Calculated properties

We ran HSE06+D3 on orthorhombic AuS2Cl in C222_1, no. 20 (+1% [100] uniaxial strain, lateral dimensions fixed) and found that its ⟨d_NN⟩ is 2.159 Å, its minimum first-shell distance around Au is 2.340 Å and its distance from Au to its farthest first-shell neighbor is 2.475 Å.
When monoclinic Te2O2SeS in Pm, no. 6 is calculated with LDA, the computed lowest direct band-gap energy E_dir is 1.534 eV.